Simulation summary

Formula & Case & Theory & Remark & Thermochemical threshold energy at 0 K [eV] \\
\hline
dissociative electron attachment to gas-phase ZrH$_3$(SH) producing ZrH$_3$⁻ and SH & - & B2GP-PLYP-D3(BJ)//ωB97X-D3(BJ) & not checked against measurements; a ground state's spin is unsure & 3.45 \\
the gas-phase ion-pair formation e⁻ + GeH3(OH) → GeH3⁺ + OH⁻ + e⁻ & - & PBE0-D3(BJ)//ωB97X-D3(BJ) & not checked against measurements & 10.52 \\
gas-phase dissociative ionization e⁻ + acnac → CH3C(O)CHC(CH3)NCH2 + H⁺ + 2 e⁻ & parent molecule: the neutral radical of the 4-methylamino-3-penten-2-onato ligand & r2SCAN-D4//ωB97X-D3(BJ) & not checked against measurements & 15.69 \\
gas-phase dissociative electron attachment e⁻ + TiCl(OEt) → TiCl + OEt⁻ & - & B2GP-PLYP-D3(BJ)//ωB97X-D3(BJ) & not checked against measurements & 3.34 \\
gas-phase ion-pair formation e⁻ + c-Si5H10 → H9Si5⁺ (SMILES [SiH]1[SiH2][SiH2][SiH2][SiH2]1) + H⁻ + e⁻ & parent molecule: cyclopentasilane & ωB97M-V//ωB97X-D3(BJ) & not checked against measurements & 9.51 \\
gas-phase negative ion formation via e⁻ + RhOBr → RhBr + O⁻ & - & B2GP-PLYP-D3(BJ)//ωB97X-D3(BJ) & not checked against measurements & 2.66 \\
gas-phase negative ion formation via e⁻ + CFCl$_2$I → CFCl$_2$ + I⁻ & - & B2GP-PLYP-D3(BJ)//ωB97X-D3(BJ) & not checked against measurements & -1.10 \\
the gas-phase dissociative ionization e⁻ + As(vinyl) → As⁺ + C2H3 + 2 e⁻ & - & PBE0-D3(BJ)//ωB97X-D3(BJ) & not checked against measurements; an atom's spin-orbit lowering may be too small & 12.74 \\